DFT results

## molybdenum (Mo) (Im-3m), Cu_Mo + N_i defect complex, 108-site supercell
RPBE on rescaled r2SCAN geometries results
remark: not checked against measurements; the interaction reaches far, so further shells and periodic images may matter; only an order of magnitude, with no vibrational entropy
base-10 logarithm of the mass-action constant for pair formation at 100 °C (dilute solution, concentrations per host atom): 8.8
base-10 logarithm of the mass-action constant for pair formation at 400 °C (dilute solution, concentrations per host atom): 5.0

## columbium (Nb) (Im-3m), H_i-O_i defect pair, 108-site supercell
r2SCAN results
remark: not checked against measurements; only an order of magnitude, with no vibrational entropy
base-10 logarithm of the mass-action constant for pair formation at 100 °C (dilute solution, concentrations per host atom): 1.1
base-10 logarithm of the mass-action constant for pair formation at 400 °C (dilute solution, concentrations per host atom): 0.8

## iridium (Ir) (Fm-3m), defect pair of copper and off-center oxygen, each replacing one iridium atom,, 108-site supercell
PBEsol on rescaled r2SCAN geometries results
remark: not checked against measurements; may include binding to the vacancy beside O; only an order of magnitude, with no vibrational entropy
base-10 logarithm of the mass-action constant for pair formation at 100 °C (dilute solution, concentrations per host atom): 3.5
base-10 logarithm of the mass-action constant for pair formation at 400 °C (dilute solution, concentrations per host atom): 2.3

## Ru (P63/mmc), Cu-C pair (Cu on Ru's site and interstitial C), 96-site supercell
r2SCAN results
remark: not checked against measurements; only an order of magnitude, with no vibrational entropy
base-10 logarithm of the mass-action constant for pair formation at 100 °C (dilute solution, concentrations per host atom): 3.7
base-10 logarithm of the mass-action constant for pair formation at 400 °C (dilute solution, concentrations per host atom): 2.5

## aluminium (Al) (Fm-3m), Mn-Ti complex formed by replacing two Al atoms with one Mn and one Ti, 108-site supercell
r2SCAN results
remark: not checked against measurements; may not be converged with the k-mesh; only an order of magnitude, with no vibrational entropy
base-10 logarithm of the mass-action constant for pair formation at 100 °C (dilute solution, concentrations per host atom): 1.9
base-10 logarithm of the mass-action constant for pair formation at 400 °C (dilute solution, concentrations per host atom): 1.7